First-principles data

At the DFT (PBE) level, Ti2MoN3 (space group I4/mmm) shows a DOS near EF (about ±0.2 eV) of 0.550 states/eV per atom.